Simulation summary

According to ωB97M-V/SMD//B3LYP-D4, the second intermediate in the aqueous cleavage of the Si-Ge bond of SiH-Ge at a corner of a ten-atom cage cut from silicon and capped with H, as on a (111) face, with Si elsewhere (a cluster model of SiGe) by HF2⁻ (3 further explicit waters, etchant at 1 mol/L, associative path; at this point: with the bond broken and a new group on the center) has a bond order (Wiberg) of the Si–Ge linkage to the departing fragment of 0.07, a partial charge on the central Si from IAO population analysis of 0.69 e, a q_IAO(leaving Ge) of -0.31 e and a new-bond Si–F Wiberg index of 0.53. At the ωB97M-V/SMD//B3LYP-D4 level, the first intermediate in the aqueous oxidation of the Si-Ge bond of Si(OH)3-Ge(SiH3)3 (a cluster model of SiGe) by HO2⁻ (3 further explicit waters, etchant at 1 mol/L, multistep oxidation; at this point: adduct) shows a bond order (Wiberg) of the Si–Ge linkage to the departing fragment of 0.75, a partial charge on the central Si from IAO population analysis of 1.59 e and a q_IAO(leaving Ge) of -0.37 e. According to ωB97M-V/SMD//B3LYP-D4, the Si(GeH3)(OH)2-GeH3 cluster model of SiGe at the second transition state of Si–Ge cleavage by F⁻(aq) (6 further explicit waters, etchant at 1 mol/L, associative path; at this point: Si-Ge breaks) has a bond order (Wiberg) of the Si–Ge linkage to the departing fragment of 0.34, a partial charge on the central Si from IAO population analysis of 1.48 e and a q_IAO(leaving Ge) of -0.26 e.